Simulation summary

Calculations on Sb_Al in AlN (-2 charge state, 1 × 10²⁰ defects per cm³, excluding scattering by free carriers, isotropic average) with r²SCAN + T-matrix and Boltzmann transport (remark: this method missed its lab check on dopants that give free carriers; the defect's scattering is probably a little low) yield a k_L (T = 200 K) of 104 W m-1 K-1, a k_L (T = 400 K) of 69.4 W m-1 K-1 and a k_L (T = 600 K) of 54.4 W m-1 K-1.
Calculations on CNH2* → CNH* + H* on Mo(321) with harmonic transition-state theory on optB88-vdW//rev-vdW-DF2 (remark: the same calculation in rev-vdW-DF2 missed its lab check on barriers) yield a log10(k_1/s⁻¹), forward step, T = 200 °C of 5.2, a log10(k_1/s⁻¹), forward step, T = 300 °C of 6.7, a log10(k_1/s⁻¹), forward step, T = 400 °C of 7.8 and a log10 k_b (s⁻¹ per site, unit coverages) at 300 °C of -1.4.
With r²SCAN on PBEsol geometries, we obtain for amorphous Al8Mo3 (melt-quenched) (remark: a learned potential made the glass) an electronic density of states at the Fermi energy of 0.41 states/(eV atom) and an energy above the C2/m crystal of 0.308 eV/atom.
Calculations on thermal atomic layer deposition of MoSi2 on the Si-terminated (10-11) surface of hexagonal MoSi2 using MoF5 followed by Si2H6 (doses: 10 Pa for 2 s then 100 Pa for 10 s, with 5 s purges) with a mean-field microkinetic model on r²SCAN+rVV10//rev-vdW-DF2 (worse than guessing on published processes) (remark: this model missed its lab check; some by-products' volatility is assumed; saturation is unsure, as dense layers rebuild the surface; a dose's limit may be the assumed depth at some temperatures) yield a low-temperature edge of the ALD window for temperatures scanned from 50 to 400 °C of 175 °C and an ALD window upper limit (scan range 50–400 °C) of 400 °C.
Calculations on Al(C2H5)3* on Al/Ni-terminated NiAl(110) precovered with 6.4 Cl*/nm² (A = 0.94 nm²) with r²SCAN+rVV10//rev-vdW-DF2 (remark: the same calculation in rev-vdW-DF2 missed its lab check on clean surfaces; the layer rearranges into a higher form than its reference, and a lower one may exist; it may split as it lands; the search may have missed a lower arrangement of the layer; it binds differently on the clean surface) yield a shift in adsorption energy vs. the clean surface (positive if weaker) of 0.52 eV.
With PBE0-D4//rev-vdW-DF2, we obtain for solid Ta(dmamp)2(NtBu)Cl (molecular crystal, space group P21/c, 4 formula units per primitive cell) (remark: the same calculation in rev-vdW-DF2 missed its lab check on differences between like compounds) a static sublimation energy without vibrational contributions of 102.2 kJ mol⁻¹, a sublimation enthalpy at 298 K, estimated as the static lattice energy magnitude minus 2RT of 97.3 kJ mol⁻¹ and a D4 London dispersion contribution to the sublimation energy (no vibrations) of 114.6 kJ mol⁻¹.
With LDA, we obtain for Sc-doped wurtzite GaN with Sc on 25% of cation sites ((0001) film, biaxial strain ε = -2%, one quasi-random cation arrangement in a Ga36Sc12N48 cell) (remark: not checked against measurements) an a lattice parameter of 3.174 Å and a unit-cell edge c of 5.241 Å.
With HSE06 (relaxed in HSE06), we obtain for interstitial Cl in amorphous In-Ga-Zn-O with an In:Ga:Zn atomic ratio of 4:2:3 (site that at charge -1 holds Cl as chloride bridging one Zn cation at 2.39 Å and two In cations at 2.78 and 2.82 Å, Fermi energy at the conduction band bottom, half of one Cl2 molecule as reference) (remark: a learned potential made the glass; not checked against measurements; one site in one model) a ΔE_f (charge -1) of -1.33 eV.
With HISS, we obtain for near-interfacial V_O in an amorphous SiO2/InGaZnO4 bilayer, both layers amorphous (2.2 Å into the amorphous InGaZnO4 from interface 1, total charge +2, reaction: H in the O vacancy + H on a nearby anion → the vacancy + H2) (remark: one path at one site in one model; not checked against measurements) an energy barrier from the initial state to the transition state of 0.99 eV, a reverse barrier of 0.39 eV and a reaction energy of 0.60 eV.
Calculations on WCoB [Pnma] (r2SCAN structure, axes b < a < c) with r2SCAN yield a ballistic conductance per unit area across the (111) plane of 0.219 ×10¹⁵ S/m².
Calculations on an isolated Tl⁰–Pb⁰ atom pair (zero of energy at infinitely separated atoms, lowest electronic state obtained) with scalar-relativistic Hartree-Fock (remark: not checked against measurements) yield a V(r = 0.45 Å) of 8537.2 eV, a V(r = 0.5 Å) of 5985.1 eV, a V(r = 0.6 Å) of 3209.8 eV, a V(r = 0.7 Å) of 1850.4 eV, a V(r = 0.8 Å) of 1107.6 eV and a V(r = 0.9 Å) of 685.4 eV.
Calculations on interstitial H atom in the vicinity of the a-Al2O3/a-In3GaZn2O8 interface (site in a-Al2O3 at 5.8 Å from interface no. 1, bound to 1 O in the +1 state and to 2 Al in the -1 state) with r2SCAN (remark: one site in one model; a metastable level in HSE06; its depth differs with its charge; the same calculation in HSE06 missed its lab check) yield a trap energy E_T − E_V for the 0/-1 transition, with respect to the a-In3GaZn2O8 valence band of 1.10 eV.
With optB88-vdW//r²SCAN+rVV10, we obtain for a full inhibitor layer of imidazole (bound by imidazole → C3H3N2* + ½ H2) on clean W(110) (in-plane cell area 1.48 nm², areal density of 6.1 molecules/nm²) (remark: r2SCAN+rVV10 missed its lab check on layers' densities and losses) a mean reaction energy per molecule of -1.65 eV and a reaction energy for refilling the vacancy left by the most weakly bound molecule of -1.23 eV.
With PBEsol + dilute-defect thermodynamics with r²SCAN vibrations, we obtain for Co_Si in CoSi2 [Fm-3m] (remark: not checked against measurements; the vibrations may not be converged with the k-points) a log10 of the equilibrium defect concentration per lattice site at 400 °C in the stoichiometric crystal of -20.2, a log10 of the equilibrium defect concentration per lattice site at 400 °C with 0.2 at.% excess Co of -14.9 and a log10 of the equilibrium defect concentration per lattice site at 400 °C with 0.2 at.% excess Si of -24.0.
Calculations on LuNiB4 [Pbam] (geometry optimized at the r²SCAN level, axis convention c < a < b) with r²SCAN + Boltzmann transport with a constant mean free path (remark: this method missed its lab check; the mean Hall coefficient's sign depends on the scattering that is assumed; the bands' parts of the mean Hall coefficient nearly cancel, so unequal scattering could change even its sign; so anisotropic that a polycrystal's value can lie far from the mean) yield a weak-field ordinary Hall coefficient at 295 K with the magnetic field along the a axis of -3.51 ×10⁻¹⁰ m³/C, a low-field ordinary Hall constant at 295 K for a field applied along the b direction (positive if hole-like) of -3.68 ×10⁻¹⁰ m³/C, a weak-field ordinary Hall constant at 295 K for a c-axis field (positive if hole-like) of 4.18 ×10⁻¹⁰ m³/C and an orientationally averaged weak-field ordinary Hall coefficient at 295 K of -1.00 ×10⁻¹⁰ m³/C.
Calculations on the gas-phase dissociation 4-ClC6H4NH2 → C6H5ClN (SMILES [NH]c1ccc(Cl)cc1) + H (parent molecule: 4-chloroaniline) with B2GP-PLYP-D3(BJ)//ωB97X-D3(BJ) (remark: not checked against measurements; spin-contaminated) yield a bond cleavage energy at 0 K of 3.98 eV.